DFT results

a-InGaZnO4 (low density, 5.53 g/cc), O atom (of those within 4 Å) whose 1s level changes most at an O vacancy (charge 0); r2SCAN with a full core hole (remark: such values missed their lab check; a learned potential made the glass; some sites may ionize in a larger cell; some sites include a lasting rearrangement of the glass); defect-induced shift of the O K-edge XANES centroid for the same atom (mean of the 4 sites with 1 In + 2 Ga coordination): 0.04 eV; centroid shift of the O K-edge X-ray absorption, same atom with versus without the defect, mean over 7 sites bonded to 1 In, 1 Ga and 1 Zn: 0.00 eV